DFT results

the calcium tin telluride Ca2SnTe3 in P-3m1 was studied in HSE06, where its calculated energy band gap equals 1.8 eV.
Within r²SCAN, Ca4Pt2FeNiN2 in I4/mmm (biaxially strained by +0.8% in the (001) plane) is found to have a calculated energy band gap of 0.0 eV.
Within r2SCANh, rock-salt NaBr in Fm-3m is found to have a calculated energy band gap of 5.7 eV. Experimentally, it has a band gap of 7.5 eV (NaCl structure, approximate value).
Within rev-vdW-DF2, the hafnium sulfide Hf2S in P63/mmc (biaxially strained by -0.75% in the (0001) plane) is found to have a calculated energy band gap of 0.0 eV.
Within HSE06, the lanthanum carbide LaC in I-43m is found to have a calculated energy band gap of 0.0 eV.
Y2PtCu intermetallic in Amm2 (same cell size and shape as La2PtCu) was studied in HISS, where its calculated energy band gap equals 0.0 eV.
Within HSE06, InPd in Pm-3m is found to have a calculated energy band gap of 0.0 eV. In the lab, it shows a band gap of 0 eV (B2, a metal, no gap).
Within DD-r2SCANH, Al5AsSb4 in Imm2 (at 2 GPa) is found to have a calculated energy band gap of 1.6 eV.
Within LDA, the ruthenium oxide RuO4 in I-42m (pressure: 6 GPa) is found to have a calculated energy band gap of 1.8 eV.
MgAg2GeO4 in I-4 was studied in LDA, where its calculated energy band gap equals 0.3 eV.
Within HISS+SOC, Ti3Cu intermetallic in Pm-3n is found to have a calculated energy band gap of 0.0 eV.
K3AuI2 in I4/mmm was studied in HSE06, where its calculated energy band gap equals 3.5 eV.